Computed values

amorphous In-Ga-Zn oxide (In:Ga:Zn = 2:3:1), Ga atom (bonded to 4 O at 1.83 to 1.90 Å), defect-free, quenched sample 1
functional: DFT (r2SCAN)
remark: such values missed their lab check; a learned potential made the glass
quadrupole coupling C_Q of ⁷¹Ga: 7.6 MHz
field-gradient asymmetry η: 0.25

I⁻ + BaI dissociation channel of isolated BaI<sub>2</sub>⁻
functional: ωB97M-V//ωB97X-D3(BJ)
remark: not checked against measurements
dissociation energy at 0 K: 1.99 eV

c-Si, Ga<sub>Si</sub>, with the pure elements as reservoirs
functional: rev-vdW-DF2 with HSE06 band edges
remark: not checked against measurements
formation energy with Fermi level in mid gap: 0.56 eV
most stable charge with Fermi level in mid gap: -1 e

the gas-phase reaction AlH2(OEt) → AlH2 + OEt
functional: PBE0-D3(BJ)
remark: not checked against measurements
bond dissociation enthalpy at 298 K: 452.6 kJ/mol
reaction entropy at 298 K and 1 bar: 164 J/(mol K)